{"compound": "a free-standing (011) film of 8 cation layers cut from polar orthorhombic (Pca21) Hf0.5Zr0.5O2", "system": "polar axis c, Hf and Zr in alternate planes, with 2 × (F⁻ added on the positive face and O replaced by F on the negative face) per 37 Å² cell", "method": "r²SCAN+rVV10", "remark": "not checked against measurements; it may have no barrier to the lower form; only metastable", "average bond length in cation layer 1 from the positive polar surface [Å]": 2.076, "average bond length in cation layer 2 from the positive polar surface [Å]": 2.134, "average bond length in cation layer 3 from the positive polar surface [Å]": 2.134, "average bond length in cation layer 4 from the positive polar surface [Å]": 2.151, "average bond length in cation layer 5 from the positive polar surface [Å]": 2.155, "average bond length in cation layer 6 from the positive polar surface [Å]": 2.145}
{"compound": "a free-standing (001) film of 3 cation layers cut from polar orthorhombic (Pca21) ZrO2", "system": "polar axis c, bare", "method": "r²SCAN+rVV10", "remark": "not checked against measurements; it may have no barrier to the lower form; only metastable", "average bond length in cation layer 1 from the positive polar surface [Å]": 2.035, "average bond length in cation layer 2 from the positive polar surface [Å]": 2.116, "average bond length in cation layer 3 from the positive polar surface [Å]": 2.083}